Simulation summary

r²SCAN run on monoclinic HfO2 (P2_1/c, no. 14), substitutional rhenium on the hafnium site (Re_{Hf}), total magnetization (μB): 1 for q = -2, 0 for q = -3, metastable minimum for q = -2 (remark: one charge is never the lowest (negative U); the host also self-traps holes; such values missed their lab check) finished: emission width at 0 K (hole capture at charge -3) = 0.47 eV
DD-r2SCAN run on beta-Si3N4, pair made of antisite silicon on the nitrogen sublattice and a nitrogen vacancy (Si_{N}–V_{N}), N sites with 3 Si ligands, mean bond length 1.74 Å, and 3 Si ligands, mean bond length 1.74 Å, net spin moment 0 μB when the charge is -2 and 1 μB when it is -3 (remark: such values missed their lab check) finished: emission width at 0 K (hole capture at charge -3) = 0.55 eV
DD-r2SCAN run on monoclinic Ga2O3, substitutional chromium on the gallium site (Cr_{Ga}), Ga site, CN = 4 (O), d_avg = 1.84 Å, M = 0 μB (q = +3), 1 μB (q = +2) (remark: such values missed their lab check) finished: emission width at 0 K (electron capture at charge +3) = 0.59 eV
r²SCAN run on wurtzite GaN (P63mc), Fe on Ga's site, net spin 5 μB at charge 0 and 4 μB at charge -1 (remark: one charge would lose its carrier to a band; this level is far from its measurements; such values missed their lab check) finished: emission width at 0 K (hole capture at charge -1) = 0.43 eV